First-principles data

Within LDA, GeSi<sub>2</sub>Sn (R3m, rhombohedral) (-0.5% [11-20] uniaxial strain) is found to have a mean density of states in a window of roughly ±0.2 eV centred on E<sub>F</sub> of 0.075 states/eV per atom.
Within PBE, a 2D slab of SSeSn (in the unit cell of MoSSe) is found to have a mean density of states in a window of roughly ±0.2 eV centred on E<sub>F</sub> of 0.658 states/eV per atom.
TaRuCo<sub>2</sub> intermetallic (P4/mmm, tetragonal) ([110], [001] shear strain component = +5.4%) was studied in r2SCAN, where its mean density of states in a window of roughly ±0.2 eV centred on E<sub>F</sub> equals 0.908 states/eV per atom, its avg. Fermi velocity v<sub>F</sub> equals 3.420 10⁵ m/s, its ΔE vs. the undeformed cell equals 21.50 meV atom⁻¹ and its τ equals 10.01 GPa.
the silver selenide Ag<sub>2</sub>Se (Cmce, orthorhombic) (in the unit cell of Ag<sub>2</sub>Te) was studied in r2SCAN, where its mean density of states in a window of roughly ±0.2 eV centred on E<sub>F</sub> equals 0.035 states/eV per atom.
Within r2SCAN, NaGa<sub>4</sub> intermetallic (I4/mmm, tetragonal) (ε<sub>biax</sub> = -1.2% in the (001) plane) is found to have a mean density of states in a window of roughly ±0.2 eV centred on E<sub>F</sub> of 0.176 states/eV per atom, a ΔE vs. the undeformed cell of 2.245 meV atom⁻¹ and a half-trace of the in-plane stress tensor (compression negative) of -1.431 GPa.
FeCo<sub>3</sub>PtNi<sub>3</sub> intermetallic (P-4m2, tetragonal) (+1.6% [001] uniaxial strain) was studied in PBEsol, where its mean density of states in a window of roughly ±0.2 eV centred on E<sub>F</sub> equals 1.049 states/eV per atom, its spin polarization ratio near the Fermi energy equals -63.62 %, its largest local spin magnetic moment μ<sub>spin</sub> equals 2.677 μB, its ΔE vs. the undeformed cell equals 1.687 meV atom⁻¹ and its uniaxial stress (tension positive) equals 2.861 GPa.
the titanium vanadium germanide TiVGe<sub>2</sub> (R-3m, rhombohedral) was studied in LAK, where its mean density of states in a window of roughly ±0.2 eV centred on E<sub>F</sub> equals 0.769 states/eV per atom and its avg. Fermi velocity v<sub>F</sub> equals 2.634 10⁵ m/s.
WCo<sub>2</sub>Al intermetallic (P4/mmm, tetragonal) was studied in PBE, where its mean density of states in a window of roughly ±0.2 eV centred on E<sub>F</sub> equals 0.476 states/eV per atom, its avg. Fermi velocity v<sub>F</sub> equals 3.874 10⁵ m/s, its VRH shear modulus G equals 138.6 GPa, its E<sub>Hill</sub> equals 345.7 GPa, its stiffness matrix element C11 equals 446.1 GPa and its stiffness matrix element C12 equals 103.5 GPa.
Within PBEsol, the zirconium titanium nitride ZrTiN<sub>2</sub> (R-3m, rhombohedral) (-1.2% [11-20] uniaxial strain) is found to have a mean density of states in a window of roughly ±0.2 eV centred on E<sub>F</sub> of 0.393 states/eV per atom.
Within PBE, the zirconium gold copper silicide Zr<sub>2</sub>AuCuSi<sub>4</sub> (P-4m2, tetragonal) is found to have a mean density of states in a window of roughly ±0.2 eV centred on E<sub>F</sub> of 0.423 states/eV per atom.
CInSnV (P3m1, trigonal) was studied in PBE, where its mean density of states in a window of roughly ±0.2 eV centred on E<sub>F</sub> equals 0.700 states/eV per atom, its avg. Fermi velocity v<sub>F</sub> equals 2.804 10⁵ m/s, its spin polarization ratio near the Fermi energy equals 38.48 % and its largest local spin magnetic moment μ<sub>spin</sub> equals 0.673 μB.
the silver copper sulfide AgCuS<sub>2</sub> (P2<sub>1</sub>/c, monoclinic) was studied in PBE+D3(BJ), where its mean density of states in a window of roughly ±0.2 eV centred on E<sub>F</sub> equals 0.393 states/eV per atom.
Within PBE, Pt (Fm-3m, cubic) (-1.5% biaxial (001) strain at constant perpendicular cell length) is found to have a mean density of states in a window of roughly ±0.2 eV centred on E<sub>F</sub> of 1.808 states/eV per atom, an avg. Fermi velocity v<sub>F</sub> of 4.171 10⁵ m/s, a ΔE vs. the undeformed cell of 12.19 meV atom⁻¹ and a half-trace of the in-plane stress tensor (compression negative) of -8.525 GPa.
Within r2SCAN+rVV10, HfTi2N3 (Immm) is found to have a mean density of states in a window of roughly ±0.2 eV centred on E<sub>F</sub> of 0.392 states/eV per atom.
the niobium molybdenum nitride NbMoN<sub>2</sub> (P-3m1, trigonal) (ε<sub>biax</sub> = -0.8% in the (0001) plane) was studied in PBE, where its mean density of states in a window of roughly ±0.2 eV centred on E<sub>F</sub> equals 0.399 states/eV per atom, its avg. Fermi velocity v<sub>F</sub> equals 5.946 10⁵ m/s, its ΔE vs. the undeformed cell equals 2.919 meV atom⁻¹ and its half-trace of the in-plane stress tensor (compression negative) equals -5.467 GPa.
Al2SbCl (P-6m2) (on the lattice of Tl2SbCl) was studied in rev-vdW-DF2, where its mean density of states in a window of roughly ±0.2 eV centred on E<sub>F</sub> equals 0.276 states/eV per atom.